1. GaAs, Te_As–v_Ga complex, charge 0, spin 1, about C3v symmetry, nucleus: As with 3 Ga at 2.44 to 2.46 Å, with the most spin, mean of 3 alike: r2SCAN on HSE06 geometries (remark: the ground state is unsure; probably depends on the cell's size; the isotropic part lacks core polarization; in a test radical the isotropic part was over 25% off the all-electron value) ⁷⁵As isotropic hyperfine coupling constant a_iso 163 MHz, ⁷⁵As anisotropic HFCC (A∥ − A_iso)/2 50.8 MHz